First-principles data

Compound; Space group; Functional; Remark; Result; measured
CsK2Sb2Br9; P-3m1; r2SCAN with spin–orbit coupling; -; "spin splitting of the valence band 0.00 meV; k-linear spin-splitting coefficient of the valence band 0.00 eV Å; spin splitting of the conduction band 0.00 meV; conduction-band spin-splitting constant α 0.00 eV Å"; -
rhombohedral sodium azide; R-3m; r2SCAN; elastically unstable; ρ 1.88 g/cm3; density = 1.85 g/cm³ (298 K)
orthorhombic Ba3Rh2In2; Pbcm; r2SCAN; -; E_form -0.45 eV atom⁻¹; -
β-CsBiS2; -; r2SCAN+rVV10; -; "principal component of the electric field gradient at the cesium site 6.65 ×10²¹ V/m²; EFG asymmetry (Cs) 0.90; abs(C_Q) for Cs 0.552 MHz; position of the highest-frequency peak in the cesium NQR spectrum 0.108 MHz; principal component of the electric field gradient at the bismuth site 33.6 ×10²¹ V/m²; EFG asymmetry (Bi) 0.84"; -